| crystal | symmetry | system | theory | remark | γ_surf [J/m2] |
|---|---|---|---|---|---|
| (100)-oriented BiF3 surface | Pnma | 13.0 Å film | vdW-DF3-opt1 | doubtful: it includes the strain energy of another functional's geometry | 0.77 |
| (100)-oriented NiSi surface | Pmmn | 8.8 Å film | r²SCAN+rVV10 | doubtful: it includes the strain energy of another functional's geometry | 1.90 |
| AuAg | Imma | (001) surface, 16.2 Å film | EAM (force field) | - | 1.04 |
| (10-10)-oriented MgLaAu2Zn2 surface | P-3m1 | 15.5 Å film | DFT (PBEsol) | - | 1.30 |
| (100)-oriented IrF4 surface | Fdd2 | 14.0 Å film | SevenNet-l3i5 (machine-learned potential) | - | 0.48 |
| HfTi2Si2 | P4/mbm | (100) surface, 10.3 Å film | DFT-LDA | doubtful: it includes the strain energy of another functional's geometry | 2.71 |
| (100)-oriented Ru5Rh surface | C2/m | 12.3 Å film | r2SCAN meta-GGA | - | 3.29 |
| MgHfN2 | R-3m | (10-10) surface, 5.5 Å film | HSE06 hybrid DFT | doubtful: it includes the strain energy of another functional's geometry | 3.54 |
| (110)-oriented SrZrPd2 surface | P4/mmm | 7.2 Å film | DFT-LDA | doubtful: it includes the strain energy of another functional's geometry | 1.19 |
| Cs2Rb2HgBi2 | R-3m | (11-20) surface, 6.4 Å film | SevenNet-0 (machine-learned potential) | - | 0.10 |
| (11-20)-oriented SrTiF6 surface | R-3m | 10.7 Å film | HSE06 hybrid DFT | - | 0.12 |
| Hf3Ir2RhAl3 | P-62m | (10-10) surface, 12.4 Å film | HSE06 hybrid DFT | doubtful: it includes the strain energy of another functional's geometry | 2.41 |